An O atom (bonded to 2 In and 1 Ga; 3.69 Å from the defect) at an O vacancy (charge +2; the missing O was bonded to 2 In and 1 Ga; nearest metals In at 2.0 Å, Ga at 2.1 Å, In at 2.7 Å, Zn at 3.1 Å and Ga at 3.1 Å) in amorphous oxide with a metal composition of In:Ga:Zn = 4:1:1 was studied in LAK on r²SCAN geometries (remark: such values missed their lab check; a learned potential made the glass), where its ¹⁷O quadrupolar coupling constant C_Q equals 4.37 MHz.

Within PBEsol at r²SCAN's lattice, S on O's site in monoclinic ZrO2 in P21/c (charge 0, at a 3-fold site of O, C1 symmetry) is found to have a mean S–Zr distance (defect S to 2 Zr neighbours) of 2.405 Å.

Within RPBE//rev-vdW-DF2, the reaction Ir(cod)(Cp)* → Ir(Cp)* + cod* on Ir(211) precovered with 5.5 H per nm² (1.82 nm² cell, cod: 1,5-cyclooctadiene) (remark: the barrier may be far too high, as the path may not begin at the reactant's lowest pose; DFT didn't follow the whole path) is found to have a transition-state level on the energy profile, with the gas-phase reactant as zero of 0.75 eV.

Y on Si's site in Pd2Si in P-62m (the lowest of the inequivalent sites) was studied in r2SCAN (remark: not checked against measurements), where its solution energy of Y relative to bulk Y and bulk Si equals 0.06 eV.

Mg adatom on free-standing monolayer 2H-MoTe$_{2}$ was studied in HSE06 (remark: the defect holds the carrier little better than the perfect sheet does; such values missed their lab check), where its (0/1-) CTL above the VBM equals 1.61 eV, its (0/1-) CTL below the CBM equals -0.04 eV and its vacuum-aligned ε(0/-1) equals -3.60 eV.

Within G0W0@ωB97X-D3(BJ)//ωB97X-D3(BJ), gaseous ReO2(NMe2) (name: (dimethylamido)dioxorhenium) (remark: not checked against measurements) is found to have an IE of occupied level 19, numbered from the top with degenerate levels merged of 29.2 eV.

Within r2SCAN, Co substitution for Si at the (101) TB of C54 TiSi$_{2}$ (1 solute atom per 0.80 nm², axes chosen with a < b < c) (remark: not checked against measurements) is found to have a solute segregation energy to the energetically preferred site from a substitutional site in bulk TiSi$_{2}$ (negative if bound) of -1.03 eV.

Within harmonic transition-state theory on RPBE//rev-vdW-DF2, the reaction Zn(C2H5)2* + WCl6* → Zn(C2H5)2Cl* + WCl5* on W(110) (remark: a bond is so stretched that an adsorbate may be little more than its pieces; only an estimate, as no saddle converged) is found to have a log10 of the backward rate constant in site⁻¹ s⁻¹ at 300 °C and unit coverages of -12.4.

Within HSE06 on r²SCAN geometries, an O atom (bonded to 1 In, 1 Ga and 1 Zn; 2.62 Å from the defect) at interstitial H (charge -1; as H on metal; nearest metals Ga at 1.6 Å, Zn at 1.8 Å, Ga at 2.8 Å, Ga at 2.9 Å and Ga at 3.0 Å) in amorphous In-Ga-Zn oxide (In:Ga:Zn = 1:4:1) (remark: such values missed their lab check; a learned potential made the glass; usually not the lowest form at this charge) is found to have a ¹⁷O quadrupolar coupling constant C_Q of 5.44 MHz.

rhombohedral InGaZnO$_{4}$ (R3m) with Re substituting for 11.1% of the Zn (1.4×10²¹ dopants per cm³) (layer-segregated Ga–Zn crystal, periodic neutral dopants, host r2SCAN lattice, Wyckoff site symmetry 1, SOC off) was studied in LAK on r²SCAN geometries (remark: the same calculation in HSE06 missed its lab check; another form is close in energy, and other methods may prefer it), where its calculated doping-induced band gap change between the host-like band edges equals 0.273 eV.

Within r²SCAN+rVV10, the band of the O-H stretch of OH bonded to Ga (one mode per cell) at the reacting site before the step O-H* + O-Si(SiCl3)Cl2* → (O)2Si(SiCl3)Cl* + HCl (earlier: Si2Cl6 binds at O-H and loses Cl as HCl; SiCl3 = trichlorosilyl) on a-InGaZnO$_{4}$ (6.9 OH/nm²) (cell covering 1.2 square nanometres) (remark: not checked against measurements; one small patch, and a learned potential made the glass) is found to have an IR intensity per cell with the field normal to the surface of 3.8 km/mol.

Within r2SCAN, F on O's site next to Sc on Hf's site in HfO2 in Pca21 (in its lowest form at each charge) (remark: not checked against measurements) is found to have a (0/2-) CTL above the VBM of 4.83 eV, a shift per unit pressure of the (0/-2) defect level measured from the valence band edge, E$_{T}$ − E$_{V}$ of 15 meV/GPa and a shift per unit pressure of the (0/-2) trap depth measured from the conduction band edge, E$_{C}$ − E$_{T}$ of -4 meV/GPa.